{"compound": "orthorhombic Mg3TaS4 (magnesium tantalum sulfide)", "space_group": "Cmmm", "method": "MACE-MPA-0 (machine-learned potential)", "compression modulus [GPa]": 92}